Computed values

We ran r2SCAN-D4/SMD//B3LYP-D4 on the aqueous cleavage of the W-N bond of WO2(OH)-NHWO2OH (a cluster model of the oxidised surface of a nitride of W) by HF (3 further explicit waters, etchant at 1 mol/L, a path on which the metal first binds the new group) (remark: this method missed its lab check; the change with temperature is unreliable; the metal has fewer neighbors than in many solids, so may react far more easily than its film; the metal may hold too few waters; ωB97M-V's barriers on metals are below measured ones; forms with a further bridge, which can be much lower, were left out) and found that its decadic logarithm of the Eyring–Polanyi rate per bond in s⁻¹ at 80 °C with etchant at 1 mol dm⁻³ is 11.5. When a niobium adatom on titanium (0001) is calculated with DFT-PBEsol (remark: the program warned about an electronic state; functionals disagree on its spin), the nearest-neighbour distance to Ti at the saddle point for the most facile hop is 2.50 Å, the perpendicular height at the transition state for the most favourable hop, referenced to the clean surface's highest atom is 1.74 Å and the abs(μ_spin) on the adatom (Hirshfeld, easiest-hop saddle) is 1.19 μB.